Simulation summary

When O2Sn3Sr9 [#164] is calculated with r²SCAN, the total magnetic moment per atom is 0.00 μB per atom. We ran r²SCAN on BiO5RbSr2 [#71] and found that its total magnetic moment per atom is 0.00 μB per atom.